Calculated properties

Pb3Ge5Se2Te6 (space group Cm) (under uniaxial strain of +0.5% in the [100] direction) was studied in PBEsol, where its cell volume per atom equals 27.7 Å^3/atom.
Within rVV10, C3H9ClPb (space group P21/m) (at 4 GPa) is found to have a cell volume per atom of 9.3 Å^3/atom.